Calculated properties

## tetragonal gadolinium molybdate, point defect S$_{\mathrm{O}}$ (site 3 of 4), 1 out of 24
HSE06 results
remark: doubtful: it includes the strain energy of another functional's geometry
substitution energy E$_{sub}$: 2.87 eV